DFT results

| Formula | Space group | System | Method | Volumetric mass density [g cm⁻³] | Average distance from each atom to its closest neighbor [Å] | a [Å] | Unit cell dimension c [Å] | Mean separation ⟨d⟩ between cobalt and its 4 closest neighbors [Å] | Mean separation ⟨d⟩ between manganese and its 4 closest neighbors [Å] |
|---|---|---|---|---|---|---|---|---|---|
| MnCoN2 | P-4m2 | superlattice with a 1 + 1 repeat | DFT-r2SCAN | 6.244 | 1.816 | 2.991 | 4.218 | 1.859 | 1.802 |